Computed values

According to DFT-HSE06, Ti_Sn (site 2 of 2) in NbMoSn₂S₈ (Pmm2, No. 25) (1 in 4) (remark: doubtful: it includes the strain energy of another functional's geometry) has an energy of substitution of -3.6 eV. According to SCAN+rVV10, Sr_Bi (site 3 of 3) in tsumoite (BiTe) (1 in 18) (remark: doubtful: it includes the strain energy of another functional's geometry) has an energy of substitution of -0.9 eV. At the SevenNet-l3i5 (machine-learned potential) level, In_Si in CrB-type YSi (Cmcm, No. 63) (1 in 16) shows an energy of substitution of 1.2 eV. According to DFT-r2SCAN, Sn_Rh in Sr₃InRhO₆ (R3̄c, No. 167) (1 in 4) has an energy of substitution of 0.3 eV.